1. TiS2 (space group Cmce, No. 64), temperature: 600, bands: hse06, doping: 21: Boltzmann transport at a constant relaxation time (r²SCAN's bands fitted to HSE06's, with spin-orbit coupling) Seebeck coefficient with 10²¹ holes per cm³ at 600 K from the bands alone 52 μV/K, conductivity mass with 10²¹ holes per cm³ at 600 K 0.45 mₑ, complexity factor with 10²¹ holes per cm³ at 600 K 2.7, peak power factor with holes at 600 K for 10 fs 25.8 μW/(cm K²), peak power factor with holes at 600 K for 10 fs along the best axis 40.4 μW/(cm K²), ratio of the best axis's peak power factor with holes at 600 K to the worst axis's at that doping 13.5
2. Li3Ti8Co3Ni6Sn8 (space group R3m, No. 160), temperature: 600, bands: hse06, doping: 21: Boltzmann transport at a constant relaxation time (r²SCAN's bands fitted to HSE06's, with spin-orbit coupling) Seebeck coefficient with 10²¹ holes per cm³ at 600 K from the bands alone 135 μV/K, conductivity mass with 10²¹ holes per cm³ at 600 K 4.67 mₑ, complexity factor with 10²¹ holes per cm³ at 600 K 0.4, peak power factor with holes at 600 K for 10 fs 13.1 μW/(cm K²), peak power factor with holes at 600 K for 10 fs along the best axis 13.1 μW/(cm K²), ratio of the best axis's peak power factor with holes at 600 K to the worst axis's at that doping 1.0
3. half-Heusler FeZrTe, temperature: 600, bands: hse06, doping: 21: Boltzmann transport at a constant relaxation time (r²SCAN's bands fitted to HSE06's, with spin-orbit coupling) Seebeck coefficient with 10²¹ holes per cm³ at 600 K from the bands alone 166 μV/K, conductivity mass with 10²¹ holes per cm³ at 600 K 0.96 mₑ, complexity factor with 10²¹ holes per cm³ at 600 K 7.1, peak power factor with holes at 600 K for 10 fs 80.8 μW/(cm K²), peak power factor with holes at 600 K for 10 fs along the best axis 80.8 μW/(cm K²), ratio of the best axis's peak power factor with holes at 600 K to the worst axis's at that doping 1.0
4. As4S4 (space group C2/c, No. 15), temperature: 600, bands: hse06, doping: 21: Boltzmann transport at a constant relaxation time (r²SCAN's bands fitted to HSE06's, with spin-orbit coupling) Seebeck coefficient with 10²¹ holes per cm³ at 600 K from the bands alone 106 μV/K, conductivity mass with 10²¹ holes per cm³ at 600 K 1.71 mₑ, complexity factor with 10²¹ holes per cm³ at 600 K 1.2, peak power factor with holes at 600 K for 10 fs 19.7 μW/(cm K²), peak power factor with holes at 600 K for 10 fs along the best axis 47.1 μW/(cm K²), ratio of the best axis's peak power factor with holes at 600 K to the worst axis's at that doping 7.3
5. Ca2ReAgH6 (space group Fm-3m), temperature: 600, bands: hse06, doping: 21: Boltzmann transport at a constant relaxation time (r²SCAN's bands fitted to HSE06's, with spin-orbit coupling) Seebeck coefficient with 10²¹ holes per cm³ at 600 K from the bands alone 213 μV/K, conductivity mass with 10²¹ holes per cm³ at 600 K 7.20 mₑ, complexity factor with 10²¹ holes per cm³ at 600 K 0.6, peak power factor with holes at 600 K for 10 fs 17.7 μW/(cm K²), peak power factor with holes at 600 K for 10 fs along the best axis 17.7 μW/(cm K²), ratio of the best axis's peak power factor with holes at 600 K to the worst axis's at that doping 1.0
6. P4Se3 (space group R3m, No. 160), temperature: 600, bands: hse06, doping: 21: Boltzmann transport at a constant relaxation time (r²SCAN's bands fitted to HSE06's, with spin-orbit coupling) Seebeck coefficient with 10²¹ holes per cm³ at 600 K from the bands alone 165 μV/K, conductivity mass with 10²¹ holes per cm³ at 600 K 1.51 mₑ, complexity factor with 10²¹ holes per cm³ at 600 K 3.5, peak power factor with holes at 600 K for 10 fs 50.4 μW/(cm K²), peak power factor with holes at 600 K for 10 fs along the best axis 64.1 μW/(cm K²), ratio of the best axis's peak power factor with holes at 600 K to the worst axis's at that doping 2.8